DFT results

Calculations on C$_4$H$_8$N$_3$O$_4$As (#1) (fixed C$_4$H$_8$N$_3$O$_4$P cell) with rVV10 (remark: doubtful: two programs disagree under rVV10) yield a m$_h$* (harmonic average over directions) of 4.983 mₑ.
Calculations on Si2HCl5 (P21/c) (at 1.5 GPa) with TASK yield a m$_h$* (harmonic average over directions) of 2.714 mₑ.
Calculations on LiAlSiGeO6 (P2) (-0.5% biaxial strain in the (010) plane) with DFT (r2SCAN) yield a m$_h$* (harmonic average over directions) of 2.455 mₑ, an elastic strain energy of 0.331 meV per atom and a half-trace of the in-plane stress tensor (compression negative) of -0.607 GPa.
Calculations on C$_{12}$H$_{12}$N$_2$O$_2$ (#2) (at 3 GPa) with r2SCAN+rVV10 yield a m$_h$* (harmonic average over directions) of 2.652 mₑ.